With RPBE ΔSCF on r²SCAN+rVV10 geometries, we obtain for a surface Cu atom (bonded to H and 9 Cu; 0.1 Å above the adsorbate-free surface's top heavy atom; one of 3 alike) beside the adsorbed product of the step aniline → NHPh* + H* (aniline dissociates at a bond to H) on bare Cu(111) (coverage 1.14 per nm²) (remark: its lab check passed, but had no case like this; the product may have lower forms) a core-level Cu 2p3/2 binding energy (from the Fermi level, calibrated to one measured line) of 932.73 eV and a core-level Cu 2p3/2 binding-energy shift (relative to the substrate's own line) of -0.08 eV.
With r²SCAN ΔSCF on r²SCAN+rVV10 geometries, we obtain for a Cu atom (bonded to 2 N; one of 2 alike) of gaseous (N,N'-diisopropylacetamidinato)copper dimer ([Cu(iPr-amd)]2) (molecule in vacuo) (remark: its lab check passed, but lacked some of these elements; its calibration, in a metal, may not carry over; less sure for a transition metal in a compound) a core-level Cu 2p3/2 binding energy (from the vacuum level, calibrated to one measured line) of 937.50 eV.